formula  space group  system  theory  remark  result
W-alloyed Al(111), with a top-layer W fraction of 0.25  -  -  r2SCAN+rVV10  the added element's arrangement is assumed  work function 4.23 eV
amorphous indium gallium oxide with an atomic In:Ga ratio of 3:1  -  O atom (bonded to 4 In; 2.95 Å from the defect) at an O vacancy (charge +2; the missing O was bonded to 4 In; nearest metals In at 2.1 Å, In at 2.2 Å, In at 2.4 Å, In at 2.6 Å and In at 3.5 Å)  DFT (r2SCAN)  such values missed their lab check; a learned potential made the glass; the structure isn't a minimum in HSE06  quadrupole coupling C_Q of ¹⁷O 1.43 MHz; field-gradient asymmetry η 0.67
dissociation of adsorbed MoO(CH2CHCH2) into adsorbed Mo(CH2CHCH2) and O on Mo(111)  -  -  rev-vdW-DF2  this method missed its lab check  activation barrier from the adsorbed reactant 0.73 eV
A-type La2O3  -  substitutional zirconium on the lanthanum site complexed with a hydrogen interstitial defect (Zr(La)–H(i)), charge 0, on the O site with 4 La at 2.37 to 2.45 Å  DFT (r2SCAN)  -  Bader charge of O (one atom 1.2 Å from the defect's centre) -1.37 e; Bader charge of La (one atom 1.9 Å from the defect's centre) 2.07 e; Bader charge of O (one atom 2.0 Å from the defect's centre) -1.36 e; Bader charge of O (mean over 2 atoms 2.8 Å from the defect's centre) -1.38 e; Bader charge of O (mean over 2 atoms 3.1 Å from the defect's centre) -1.35 e; Bader charge of La (mean over 3 atoms 3.3 Å from the defect's centre) 2.08 e
amorphous Ga-Zn oxide (Ga:Zn = 1:1)  -  Zn atom (bonded to 3 O; to 4 O without the defect; 2.27 Å from the defect) at an O vacancy (charge +2; the missing O was bonded to 4 Zn; nearest metals Zn at 2.3 Å, Zn at 2.5 Å, Zn at 2.7 Å, Zn at 2.7 Å and Ga at 3.3 Å)  DFT (r2SCAN)  such values missed their lab check; a learned potential made the glass  quadrupole coupling C_Q of ⁶⁷Zn 50.9 MHz; field-gradient asymmetry η 0.20
cubic Ni3Si  No. 221  cadmium diffusing by the vacancy mechanism, on Ni's site, paired with a vacancy of Ni  DFT (r2SCAN)  this method missed its lab check; an upper bound  activation energy of diffusion at a fixed vacancy concentration 0.84 eV
bare GaP(110)  -  etch step HF(g) → F (on 1 Ga) + H (on 1 P) (HF splitting its H-F bond, starting over Ga and P), 1.25 nm² cell  r2SCAN+rVV10  -  Bader charge of the reacting Ga atom at the transition state 1.09 e; Bader charge of the reacting P atom at the transition state -0.81 e; Bader charge of the reacting F atom at the transition state -0.73 e; Bader charge of the reacting H atom at the transition state 0.39 e
cleavage of the In–N bond by H3PO4 in water for the InCl2(H2O)-NHIn(OH)2(H2O) cluster model of InN  -  3 further explicit waters, etchant at 1 mol/L, a path on which the metal first binds the new group  ωB97M-V/SMD//B3LYP-D4  this method missed its lab check; the change with temperature is unreliable; the metal has fewer neighbors than in many solids, so may react far more easily than its film; the metal may hold too few waters; ωB97M-V's barriers on metals are below measured ones; forms with a further bridge, which can be much lower, were left out  Gibbs energy barrier at 80 °C (largest rise from the reactants or any minimum reached first) 71.9 kJ/mol; log10 of the Eyring rate per bond in s⁻¹ (80 °C, 1 mol/L of etchant) 2.2; Gibbs energy barrier at 160 °C (largest rise from the reactants or any minimum reached first) 72.2 kJ/mol; log10 of the Eyring rate per bond in s⁻¹ (160 °C, 1 mol/L of etchant) 4.3
van der Waals bilayer of WSSe in AbA BcB registry with the Se sides of its two Se-W-S layers facing each other  -  under a vertical pressure of 8 GPa, sites lettered from the bottom, anions in capitals  optB86b-vdW  not checked against measurements  valence band maximum relative to the vacuum above -5.577 eV; conduction band minimum relative to the vacuum above -4.445 eV
Al_Ga near the Al2O3/GaN(0001) interface  -  6.1 Å into the GaN from interface 1, the Ga face, (0001), of GaN against Al2O3, at a site bonded to 4 N, Fermi level at the VBM of GaN, against fcc Al and α-Ga  HISS  one site in one model; a hybrid's energy for a metal is a doubtful reference; not checked against measurements  formation energy (charge 0) -1.95 eV
an extra Ir atom in amorphous Sc2O3  -  charge +2, Fermi level at mid-gap, mean over cells' lowest sites  DFT (r2SCAN)  not checked against measurements; a learned potential made the glass  solution energy (against bulk Ir) 3.10 eV; solution energy (against a free Ir atom) -4.00 eV
amorphous phase of In-Ga-Zn-O with 2:1:3 cation stoichiometry  -  O atom (bonded to 1 In and 3 Zn; 2.76 Å from the defect) at an O vacancy holding one H (charge +1; as H on metal; the missing O was bonded to 3 In and 1 Zn; nearest metals In at 2.0 Å, In at 2.1 Å, Zn at 2.5 Å, In at 2.6 Å and Zn at 3.2 Å)  DFT (r2SCAN)  not checked against measurements; a learned potential made the glass; without the cell's charged background, about 0.2 eV higher per unit of positive charge; with the core hole its sign may differ  initial-state O 1s binding-energy shift (relative to its element's mean in the defect-free film) 0.23 eV; initial-state O 1s binding-energy shift (relative to the same atom without the defect) 0.09 eV
amorphous phase of In-Ga-Zn-O with 1:4:1 cation stoichiometry  -  O atom (bonded to 1 In and 2 Ga at 1.93 to 2.14 Å), defect-free, quenched sample 5  DFT (r2SCAN)  such values missed their lab check; a learned potential made the glass  quadrupole coupling C_Q of ¹⁷O 5.75 MHz; field-gradient asymmetry η 0.11
amorphous In-Zn oxide (In:Zn = 5:1)  -  O atom (of those within 4 Å) whose 1s level changes most at an O vacancy (charge 0)  LAK with a full core hole on r2SCAN geometries  such values missed their lab check; a learned potential made the glass; most sites may ionize in a larger cell; some sites aren't minima in HSE06; some sites include a lasting rearrangement of the glass  onset of the O K-edge absorption (where the cross-section reaches 0.25 Mb, with 1 eV broadening, calibrated to ZnO's measured peak, mean over 21 sites) 531.29 eV; onset of the O K-edge absorption (where the cross-section reaches 0.25 Mb, with 1 eV broadening, calibrated to ZnO's measured peak, lowest of 21 sites) 530.43 eV; onset of the O K-edge absorption (where the cross-section reaches 0.25 Mb, with 1 eV broadening, calibrated to ZnO's measured peak, highest of 21 sites) 531.83 eV; scatter (1σ) of the onset of the O K-edge absorption (over 21 sites) 0.31 eV; onset of the O K-edge absorption (where the cross-section reaches 0.25 Mb, with 1 eV broadening, calibrated to ZnO's measured peak, mean over the 3 sites where it's bonded to 2 In and 2 Zn) 531.47 eV; onset of the O K-edge absorption (where the cross-section reaches 0.25 Mb, with 1 eV broadening, calibrated to ZnO's measured peak, mean over the 4 sites where it's bonded to 3 In) 531.07 eV
3C-SiC  F-43m  B on Si's site, net spin 1 μB at charge 0 and 0 μB at charge -1  DFT (r2SCAN)  such barriers missed their lab check, and real ones can be far lower  classical capture barrier from the configuration-coordinate curves (electron capture at charge 0) 0.10 eV
ScAl  Pm-3m  free-standing 0.77 nm diameter [111] nanowire, 14 atoms per repeat, as Al7Sc7  DFT (r2SCAN)  partly reconstructed from the ideal cut; magnetic here, unlike the bulk, perhaps spuriously  mean change in bond length on relaxing from the ideal cut -0.6 %; largest distance between nuclei across the wire 5.5 Å
Re_5/TiC(100) (clean surface)  -  lowest form found, unreacted with the surface  RPBE  the same calculation in r2SCAN+rVV10 missed its lab check  binding energy per atom against isolated adatoms (positive if bound) 1.30 eV; energy to detach one atom as an isolated adatom 0.97 eV; energy per atom relative to the bulk metal 1.76 eV; binding energy per atom against free atoms (positive if bound) 5.28 eV; energy to split into adsorbed clusters of 3 and 2 atoms 3.54 eV
amorphous gallium zinc oxide with an atomic Ga:Zn ratio of 2:1  -  O atom (bonded to 2 Ga and 1 Zn at 1.83 to 1.98 Å), defect-free, quenched sample 6  HSE06 on r2SCAN geometries  such values missed their lab check; a learned potential made the glass  quadrupole coupling C_Q of ¹⁷O 6.56 MHz
Si-I  -  substitutional gold complexed with a lithium interstitial defect (Au(Si)–Li(i)), net spin 3 μB at charge +1 and 2 μB at charge 0  DD-r2SCAN  the spin is unsure; from an extrapolated curve; such barriers missed their lab check, and real ones can be far lower  classical capture barrier from the configuration-coordinate curves (electron capture at charge +1) 1.64 eV
ZnEt2 adsorbed on bare tetragonal SrTiO3(001), TiO2-ended  -  coverage 0.83 per nm², intact  r2SCAN+rVV10  the real surface's reconstruction is left out; at best metastable, as a reacted form is lower in r2SCAN+rVV10  shortest bond from adsorbate C to surface Ti 2.61 Å; shortest bond from adsorbate H to surface Ti 2.19 Å; shortest bond from adsorbate Zn to surface O 1.95 Å; largest change in Zn-C bond length on adsorption 0.066 Å
gas-phase dissociation B(NH2)(NHtBu)2 → B(NHtBu)2 + NH2  -  -  ωB97M-V//ωB97X-D3(BJ)  not checked against measurements  bond dissociation energy at 0 K 5.27 eV
gas-phase dissociative ionization e⁻ + Cu(Me-amd)2 → Cu(Me-amd)⁺ + Me-amd + 2 e⁻  -  Me-amd: N,N'-dimethylacetamidinato  PBE0-D3(BJ)//ωB97X-D3(BJ)  not checked against measurements  thermochemical threshold energy at 0 K 9.63 eV
amorphous phase of In-Ga-Zn-O with 5:1:6 cation stoichiometry  -  In atom (bonded to 6 O at 2.03 to 2.52 Å), defect-free, quenched sample 7  HSE06 on r2SCAN geometries  such values missed their lab check, which had only other elements; a learned potential made the glass  quadrupole coupling C_Q of ¹¹⁵In 231 MHz
CH2NCCH adsorbed on the Al/Cu-terminated (001) surface of η2-CuAl, indexed with b < c < a  -  -  detailed balance with unit sticking on optB88-vdW//rev-vdW-DF2  the same calculation in rev-vdW-DF2 missed its lab check on binding energies  log10 of the desorption rate constant in s⁻¹ (200 °C) -18.9; log10 of the desorption rate constant in s⁻¹ (300 °C) -12.3; log10 of the desorption rate constant in s⁻¹ (400 °C) -7.7
polar orthorhombic HfO2  No. 29  substitutional nitrogen on the oxygen site complexed with a hydrogen interstitial defect (N(O)–H(i)), charge +2, at a 3-fold site of O, C1 symmetry, atom: the defect's H, with 1 N as neighbours  DFT (r2SCAN)  -  single-atom (Einstein) wavenumber (stiffest axis, with all other atoms held) 3318 cm-1; single-atom (Einstein) wavenumber (middle axis, with all other atoms held) 1318 cm-1; single-atom (Einstein) wavenumber (softest axis, with all other atoms held) 861 cm-1
amorphous phase of In-Ga-Zn-O with 1:3:2 cation stoichiometry  -  O atom (neighbours Ga at 1.85 Å (which has 4 O), Ga at 1.89 Å (4 O), Ga at 1.98 Å (5 O), In at 2.49 Å (6 O); 2.43 Å from the defect) at an O vacancy (charge +2; the missing O was bonded to 1 In, 2 Ga and 1 Zn; nearest metals In at 2.0 Å, Ga at 2.3 Å, Zn at 2.4 Å, Ga at 2.4 Å and In at 2.7 Å), 1 eV broadening, energy scale calibrated to ZnO's measured peak  r2SCAN with half a core hole  such values missed their lab check; a learned potential made the glass; includes a lasting rearrangement of the glass  onset of the O K-edge absorption (where the cross-section reaches 0.25 Mb) 533.15 eV; centroid of the O K-edge absorption (over 528 to 548 eV) 539.51 eV; peak energy of the O K-edge absorption (1st of 3 peaks) 535.3 eV; peak energy of the O K-edge absorption (2nd of 3 peaks) 538.0 eV; peak energy of the O K-edge absorption (3rd of 3 peaks) 542.2 eV
single platinum adatom at an A-type step, with its square microfacet, on Zn(0001)  -  -  DFT-PBEsol  the same calculation in r2SCAN+rVV10 missed its lab check on metal adatoms; the adatom is metastable, as it's lower once it enters or rearranges the surface  adsorption energy at the step's foot, from the free atom (negative if bound) -6.395 eV
(0001) surface of GaN, hydrogen-terminated away from the reaction site  -  reaction H2O(g) + CH3* → OH* + CH4(g) (exchange with a surface group; the molecule's H atom bonds to the surface group's C atom, and the rest of the molecule stays on the surface) at a surface Ga atom, H on three top atoms in four, a neighbouring Ga bears H, 1.05 nm² cell  ωB97M-V//r2SCAN+rVV10  not checked against measurements  activation barrier (from the adsorbed state) 1.01 eV; transition-state energy (relative to the separated reactants) -0.38 eV; reverse barrier (from the adsorbed products) 0.58 eV
cubic BP  No. 216  in shear on (111) along [11-2], other stresses relaxed  DFT (r2SCAN)  -  true shear stress (at 21% shear strain) 22.9 GPa; true shear stress (at 24.5% shear strain) 24.5 GPa; true shear stress (at 28% shear strain) 25.8 GPa; true shear stress (at 31.5% shear strain) 26.7 GPa; true shear stress (at 35% shear strain) 27.6 GPa; true shear stress (at 38.5% shear strain) 28.5 GPa
cubic TiN  No. 225  atomic chlorine adsorbed on the (100) surface, unreconstructed, with the step along [010], on the vicinal (501) surface with terraces 10.5 Å wide, one Cl per 8.4 Å of step, with Cl in the terrace's middle, bonded to 1 Ti of the terrace  DFT-PBEsol  converged only to about 0.04 eV  change in the work function from the clean surface's (the lower of its 2 distinct values) 0.91 eV; change in the work function from the clean surface's (the higher of its 2 distinct values) 1.11 eV
SiH3(NiPr2) on an isolated h-BN monolayer (no support)  -  coverage 0.74 per nm², intact  rev-vdW-DF2//r2SCAN+rVV10  not checked against measurements  adsorption energy (negative if bound) -0.49 eV
diamond-cubic Ge  No. 227  substitutional vanadium, in its lowest form at each charge  hybrid DFT (HSE06)  -  relaxation volume (charge -1, Fermi level at the valence band top) 5.6 Å³; relaxation volume (charge -1, Fermi level at the conduction band bottom) -2.5 Å³; slope of the formation energy with tensile biaxial strain in the (001) plane (charge -1, Fermi level at the valence band top) -33 meV/%; slope of the formation energy with tensile strain under uniaxial stress along [110] (charge -1, Fermi level at the valence band top) -16 meV/%